bare W(110), reaction iPrOH → C3H7O* + H* (by C-H scission; iPrOH = isopropanol), 1.13 nm² cell by RPBE//r2SCAN+rVV10 (remark: r2SCAN+rVV10 missed its lab check on barriers; a lower path may exist) => ΔE‡ (from the adsorbed state) 0.93 eV, E<sub>TS</sub> relative to the separated reactants 0.66 eV
the aqueous cleavage of the Si-O bond of Si(OH)3-OTi(OH)3 (a cluster model of a silicate of Ti) by HF with H3O⁺, 3 further explicit waters, etchant at 1 mol/L, its parts already together, associative path by ωB97M-V/C-PCM//B3LYP-D4 (remark: this method missed its lab check; the metal has fewer neighbors than in many solids, so may react far more easily than its film; the metal may hold too few waters; forms with a further bridge, which can be much lower, were left out) => ΔG‡ at 25 °C (maximum rise in G from the reactants or any prior minimum) 52.9 kJ/mol, lg(k/s⁻¹) per bond from Eyring theory at 25 °C and c(preassociated etchant) = 1 mol/L 3.5
regular Si-Si bond with added F near the interface of SiO2 on Si(001), 0.2 Å into the a-SiO<sub>2</sub> from interface 2 by HSE (remark: one site in one model; the passivant doesn't stay bonded at the defect) => net spin polarization N↑ − N↓ in charge state 0 1 μB, closest-neighbor bond length of the F atom, to Si, charge state 0 1.64 Å, IAO partial charge on F (charge state 0) -0.56 e, Hirshfeld spin moment of the Si atom carrying the most spin, charge state 0 0.31 μB
single gas-phase pair of neutral Si atoms, head-on impact, CM-frame energies, lowest electronic state obtained by scalar-relativistic Hartree-Fock (remark: not checked against measurements) => distance of closest approach at 1000 eV 0.3929 Å, distance of closest approach at 3000 eV 0.2389 Å
(01-12) InF<sub>3</sub> surface, ligand transfer F* + BCl3 → Cl* + BFCl2, which hands Cl to a top In atom (originally bonded to 6 F), 1.17 nm² surface cell by transition-state theory on RPBE//r2SCAN+rVV10 (remark: r2SCAN+rVV10 missed its lab check on barriers; a lower path may exist; the saddle may be that of another motion) => log10 of the rate per vacant site in s⁻¹ for barrier crossing from the gas phase, 1 Torr and 150 °C -3.4, log10 of the rate per vacant site in s⁻¹ for barrier crossing from the gas phase, 1 Torr and 250 °C -2.5, log10 of the rate per vacant site in s⁻¹ for barrier crossing from the gas phase, 1 Torr and 350 °C -1.8
graphite(0001), one impact of a neutral 5 eV Ar atom, incident at 45° from the normal, on a line that passes 1.47 Å from C at the top and 0.92 Å from C at the top, slab at 0 K, depths below the host's highest atom, negative above it by r2SCAN molecular dynamics (remark: one trajectory, not a mean) => projectile depth after 80.6 fs -2.21 Å, projectile depth after 98.8 fs -2.51 Å, projectile depth after 117 fs -2.85 Å, projectile depth after 135.2 fs -3.20 Å, projectile depth after 153.3 fs -3.55 Å
SiC (polytype 3C, space group F-43m, dopant Te, C-site dopant occupancy 6.25%, concentration 3.0×10²¹ cm⁻³), periodically repeated neutral dopants, lattice constants fixed at the undoped r2SCAN values, no SOC by r²SCAN (remark: not checked against measurements; the mass is rough, as the band is strongly mixed) => v<sub>doped</sub>/v<sub>undoped</sub> (band velocity at the Fermi surface, supercell folding corrected) 1.01
CH<sub>3</sub>CH<sub>2</sub>CH<sub>2</sub>(a) → CH<sub>3</sub>CHCH<sub>2</sub>(a) + H(a) on the Rh(111) facet by harmonic transition-state theory on rev-vdW-DF2 (remark: this method missed its lab check on barriers) => log10 k<sub>fwd</sub> (s⁻¹) at 200 °C 11.2, log10 k<sub>fwd</sub> (s⁻¹) at 300 °C 11.6, log10 k<sub>fwd</sub> (s⁻¹) at 400 °C 11.8, log10(k<sub>rev</sub>/s⁻¹) at 300 °C, per site at unit coverages 6.9
the aqueous cleavage of the Si-O bond of SiF3-OGe(OH)3 (a cluster model of SiGe's oxide) by HF2⁻, 3 further explicit waters, etchant at 1 mol/L, a second alternative to the lowest path found, associative path by ωB97M-V/SMD//B3LYP-D4 (remark: this method missed its lab check; rough, as a constrained structure stands in for a saddle) => ΔG‡ at 25 °C (maximum rise in G from the reactants or any prior minimum) 26.7 kJ/mol
amorphous SiO<sub>2</sub> surface bearing 4.1 OH groups per nm², reaction [C4H12NSi]* + Mo(PhEt)2 → [C4H12NSi]Mo(PhEt)* + PhEt (Mo(PhEt)2 = bis(ethylbenzene)molybdenum) at a full inhibitor layer of bis(dimethylamino)dimethylsilane (bound by SiMe2(NMe2)2 + H* → SiC4H12N* + C2H7N; 2.1 per nm²), 10 Pa gas pressure, 1.45 nm² cell by transition-state theory on ωB97M-V//r2SCAN+rVV10 (remark: not checked against measurements; from a constrained structure, not a true saddle; one patch of a glass that a learned potential made; the slab has a lower form; with estimated vibrations) => log10 of net reaction events per site per second at 150 °C, disregarding competing reactions -17.4, log10 of net reaction events per site per second at 250 °C, disregarding competing reactions -14.2, log10 of net reaction events per site per second at 350 °C, disregarding competing reactions -12.2
hydroxylated wurtzite ZnO(0001) with 5.6 bridging OH per nm², plus 3.7 HCl per nm² adsorbed on it, 1.08 nm² surface cell by r2SCAN+rVV10 (remark: a rebuilt layer, which a real surface needn't reach; the polar slab has an unscreened field) => avg. Bader partial charge prior to modification, surface O binding 1 added H -1.25 e, mean net atomic charge (Bader) after modification, surface O with 1 added H neighbors -1.24 e, average backbond length to Zn before the modification for surface O bound to 1 of the added H (intact backbonds only) 2.144 Å, average backbond length to Zn after the modification for surface O bound to 1 of the added H (intact backbonds only) 2.017 Å
free-standing (112) slab of tetragonal (P42/nmc) HfO<sub>2</sub> with 12 cation layers, indices based on a 3.6 × 3.6 × 5.2 Å unit cell, bare surfaces, symmetry preserved by r2SCAN+rVV10 (remark: not checked against measurements) => energy of the parent bulk crystal relative to the bulk monoclinic (P21/c) phase 127.8 meV per cation
gaseous TiCl(OH)3⁺, doublet, cation of: chlorotrihydroxotitanium by ωB97X-D3(BJ) => zero-point energy E<sub>ZP</sub> 1.091 eV, lowest harmonic frequency 106 1/cm, highest ν<sub>harm</sub> 3877 1/cm
reaction Mo(CH3NCH2)(N(CH3)2)* → Mo(N(CH3)2)* + CH3NCH2* on Mo(111) by harmonic transition-state theory on r2SCAN+rVV10//rev-vdW-DF2 (remark: the same calculation in rev-vdW-DF2 missed its lab check on barriers) => log10 k<sub>fwd</sub> (s⁻¹) at 200 °C 5.9, log10 k<sub>fwd</sub> (s⁻¹) at 300 °C 7.2, log10 k<sub>fwd</sub> (s⁻¹) at 400 °C 8.2, log10(k<sub>rev</sub>/s⁻¹) at 300 °C, per site at unit coverages 6.6
polar o-ZrO<sub>2</sub> with 6.25% of the cations replaced by Y and 1.56% of the O sites left vacant as compensation, (001) thin film under -1% biaxial strain, one quasirandom Zr<sub>30</sub>Y<sub>2</sub>O<sub>63</sub> supercell by GGA-PBEsol (remark: not checked against measurements) => a-axis lattice parameter 5.213 Å, b-axis length 5.015 Å, lattice constant c 5.134 Å
gas-phase dissociation Al(vinyl)Cl⁻ → AlCl⁻ + C2H3 by ωB97M-V//ωB97X-D3(BJ) (remark: not checked against measurements) => ΔE<sub>diss</sub>(0 K) 3.39 eV